Computed values

Task: estimate the HSE06 hybrid DFT result for an interstitial Ti atom in diamond cubic Si (charge +2, spin 1, about C3v symmetry, nucleus: Ti with 10 Si at 2.48 to 2.81 Å, part of the defect and with the most spin).
Answer: net spin on the atom (in its Voronoi cell) 1.301 electrons, net s spin on the atom (in its PAW sphere) 0.012 electrons, net p spin on the atom (in its PAW sphere) 0.014 electrons and net d spin on the atom (in its PAW sphere) 1.114 electrons

Q: What does HSE06 on r2SCAN geometries give for an O atom (bonded to 2 In and 2 Zn; 2.90 Å from the defect) at an O vacancy (charge +2; the missing O was bonded to 2 In and 2 Zn; nearest metals In at 1.6 Å, Zn at 2.8 Å, In at 2.8 Å, Zn at 3.2 Å and Zn at 3.2 Å) in amorphous In-Zn oxide (In:Zn = 1:3) (remark: such values missed their lab check; a learned potential made the glass; includes a lasting rearrangement of the glass)?
A: The quadrupole coupling C_Q of ¹⁷O is 3.47 MHz.

Task: estimate the optB88-vdW//r2SCAN+rVV10 result for the reaction RuO4 → RuO3* + O* on Mo(110), with half a layer of O in threefold hollows (2×1) (1.12 nm² cell) (remark: r2SCAN+rVV10 missed its lab check on barriers; a higher saddle may lie on the way; other bonds change too).
Answer: transition-state energy (relative to the separated reactants) -6.00 eV

Task: estimate the rev-vdW-DF2 result for CHNH adsorbed on Ni/Si-terminated NiSi(111).
Answer: shortest bond from adsorbate C to surface Si 1.93 Å, shortest bond from adsorbate N to surface Si 1.84 Å, shortest bond from adsorbate N to surface Ni 2.06 Å, C-H bond length within the adsorbate 1.10 Å, C-N bond length within the adsorbate 1.47 Å and N-H bond length within the adsorbate 1.02 Å

Q: What does CCSD(T)//ωB97X-D3(BJ) give for the gas-phase dissociative ionization e⁻ + AsH2(SMe) → AsH(SMe) + H⁺ + 2 e⁻ (remark: not checked against measurements)?
A: The thermochemical threshold energy at 0 K is 16.45 eV.

Task: estimate the r2SCAN meta-GGA result for Mn substituting for Ru in RuAl (space group Pm-3m, cubic) (remark: not checked against measurements).
Answer: formation energy relative to that of Mn's most stable site (extreme Ru-rich limit, where a native defect costs no energy) 1.08 eV, formation energy relative to that of Mn's most stable site (extreme Al-rich limit, where a native defect costs no energy) 0.00 eV and formation energy relative to that of Mn's most stable site (chemical potentials midway between their two extremes) 0.13 eV

Q: What does scalar-relativistic ωB97M-V give for an isolated neutral H–P atom pair (CM-frame energies, classical scattering off the repulsive wall of the lowest electronic state found) (remark: not checked against measurements)?
A: The momentum-transfer cross section (at 100 eV) is 0.728 Å², the momentum-transfer cross section (at 300 eV) is 0.268 Å², the momentum-transfer cross section (at 1000 eV) is 0.0736 Å² and the momentum-transfer cross section (at 3000 eV) is 0.0186 Å².

Task: estimate the RPBE//r2SCAN+rVV10 result for the etch step (*N)2SiF2 + HF(g) → (*N)SiF3 + *NH (HF breaking the Si-N back bond; once the site has reacted with 1 HF; the site also has a dative bond to *NH2) on β-Si3N4(0001) with 6.0 F and 6.0 NH per nm² (1.50 nm² cell) (remark: r2SCAN+rVV10 missed its lab check on barriers).
Answer: transition-state energy (relative to the separated reactants) 1.25 eV

Q: What does r2SCAN-D4//ωB97X-D3(BJ) give for the gas-phase formation of Sn(SiH3)Cl3 and HCl from SnCl4 and SiH4 by silylation (remark: not checked against measurements)?
A: The reaction enthalpy at 298 K is 31.1 kJ/mol.

Task: estimate the r2SCAN on HSE06 geometries result for F on O's site next to a vacancy of O in monoclinic HfO2 (space group P21/c) (charge 0, spin 1/2, on the O site with 4 Hf at a mean 2.20 Å and the O site with 3 Hf at a mean 2.08 Å, about C1 symmetry, nucleus: Hf with 7 O at 2.04 to 2.26 Å, 5.75 Å from the atom with the most spin) (remark: hardly checked against measurements for such a metal; the orbital term is left out, and may be large; the isotropic part lacks core polarization).
Answer: isotropic ¹⁷⁷Hf hyperfine coupling a 17.4 MHz and axial ¹⁷⁷Hf hyperfine coupling b (A∥ = a + 2b) -0.44 MHz

Q: What does HSE06 hybrid DFT give for interstitial H near the interfaces of SiO2 on 4H-SiC(0001) and (000-1) (4.1 Å into the amorphous SiO2 from interface 2, the C face, (000-1), of 4H-SiC against SiO2, bonded to 1 O at charge +1, bonded to 1 Si at charge -1) (remark: one site in one model; this method missed its lab check)?
A: The effective correlation energy U (charge 0) is -1.65 eV.

Q: What does RPA@PBEsol//r2SCAN+rVV10 give for the reaction HCl(g) → HCl(surface, split or whole) on HCl-treated ZnO(10-10) (wurtzite, bare before treatment, 0.7 molecules adsorbed per nm²) (periodic surface cell, 1.34 nm² in area) (remark: not checked against measurements)?
A: The mean reaction energy (from zero up to this coverage) is -2.01 eV.